Simulation summary

Zr$_{8}$In$_{4}$AlGa$_{3}$ intermetallic [No. 139] was studied in r2SCAN meta-GGA, where its density of states within about 0.4 eV of the Fermi energy equals 0.556 states/eV per atom and its mixing enthalpy with respect to P4/mmm Zr$_{2}$InAl and P4/mmm Zr$_{2}$InGa equals 1.682 meV per atom. The V$_\text{Ca}^{×}$ defect (next to 6 Au, 4 Ca and 6 Si) in Ca$_{4}$Au$_{5}$Si$_{3}$ (calcium gold silicide) [No. 8] (supercell of 36 atoms) was studied in DFT (PBEsol), where its density of states within about 0.4 eV of the Fermi energy equals 0.373 states/eV per atom. YCoBN [No. 129] was studied in HSE06 hybrid DFT, where its density of states within about 0.4 eV of the Fermi energy equals 0.150 states/eV per atom. Within DFT (PBEsol), the Zn$_\text{Mg}$ defect in MgYIn intermetallic [No. 189] (16.7% Zn doping) is found to have a density of states within about 0.4 eV of the Fermi energy of 0.321 states/eV per atom. Within r²SCAN+SOC, PtPd$_{2}$Ag$_{3}$ intermetallic [No. 164] (remark: doubtful) is found to have a density of states within about 0.4 eV of the Fermi energy of 0.591 states/eV per atom. The W$_\text{Ta}$ defect (3-fold site) in Ta$_{4}$AlC$_{3}$ (tantalum aluminum carbide) [No. 194] (3.12% W doping) was studied in HSE12, where its density of states within about 0.4 eV of the Fermi energy equals 0.252 states/eV per atom. Pb substituting for Pt in Pt2Si [I4/mmm] (1 in 16) was studied in DFT (PBEsol), where its density of states within about 0.4 eV of the Fermi energy equals 0.354 states/eV per atom. Within r2SCAN meta-GGA, Pt$_{7}$Cu$_{4}$ intermetallic [No. 2] is found to have a density of states within about 0.4 eV of the Fermi energy of 0.831 states/eV per atom. Within N12, NiPtTe10 [C2/m] is found to have a density of states within about 0.4 eV of the Fermi energy of 0.436 states/eV per atom. Within r²SCAN+rVV10, the Pd$_\text{Pt}$ defect (next to 2 Co, 4 Fe, 2 Ni and 4 Pt) in Fe$_{4}$Co$_{2}$Pt$_{5}$Ni$_{5}$ intermetallic [No. 38] (substitution level 1/10) is found to have a density of states within about 0.4 eV of the Fermi energy of 0.559 states/eV per atom, a spin polarisation in the vicinity of the Fermi level of -43.41 %, a total spin magnetic moment of the cell of 43.79 μ_B and a highest spin moment of any atom of 3.340 μ_B. Within rev-vdW-DF2, TiMo$_{2}$NbSe$_{8}$ (titanium molybdenum niobium selenide) [No. 25] is found to have a density of states within about 0.4 eV of the Fermi energy of 0.615 states/eV per atom. TiVNi$_{2}$Si$_{3}$Ge [No. 12] was studied in DFT-LDA, where its density of states within about 0.4 eV of the Fermi energy equals 0.637 states/eV per atom. Within HSE06 hybrid DFT, the N$_\text{O}$ defect (next to 1 Ti and 2 W) in HfWTi$_{2}$O$_{8}$ (hafnium tungsten titanium oxide) [No. 115] (12.5% N doping) is found to have a density of states within about 0.4 eV of the Fermi energy of 0.239 states/eV per atom. Within r2SCAN meta-GGA, CaLa$_{2}$CrO$_{6}$ (calcium lanthanum chromium oxide) [No. 148] (remark: doubtful: the cells may differ in a second way, such as a distortion that only some of them made, so their differences needn't come from the stated change) is found to have a density of states within about 0.4 eV of the Fermi energy of 0.343 states/eV per atom. The Se$_\text{As}$ defect in In$_{2}$GaP$_{2}$As [No. 164] (substitution level 1/4) was studied in r2SCAN meta-GGA, where its density of states within about 0.4 eV of the Fermi energy equals 0.394 states/eV per atom. Within r²SCAN+SOC, MgCu$_{2}$In intermetallic [No. 194] is found to have a density of states within about 0.4 eV of the Fermi energy of 0.281 states/eV per atom.